We ran PBEsol on interstitial H at the Σ5 (210)[001] symmetric tilt grain boundary in fcc Cu (one H atom per 0.14 nm² of boundary, pulled along its normal at 0 K with the lateral lattice held, 30-site bicrystal 3.6 Å across at its narrowest with boundaries 12 Å apart, strain counted from the clean bicrystal's length, tension positive) and found that its normal stress σ at a strain of 18% is 12.3 GPa, its normal stress σ at a strain of 21% is 13.9 GPa, its normal stress σ at a strain of 24% is 14.9 GPa and its normal stress σ at a strain of 27% is 15.7 GPa.